Cr on Ga's site in Ga7AlAs8 [F-43m] (an ordered alloy, on the 4a site with 4 As neighbours at a mean 2.46 Å) was studied in r²SCAN with HSE06 band edges (remark: spin-orbit coupling matters here, and is left out; less sure for a partly filled d or f shell; this method missed its lab check), where its (0/+) defect level above the top of the valence band equals 0.34 eV, its (0/+) defect level below the bottom of the conduction band equals 1.15 eV, its (-/0) defect level above the top of the valence band equals 0.88 eV and its (-/0) defect level below the bottom of the conduction band equals 0.60 eV.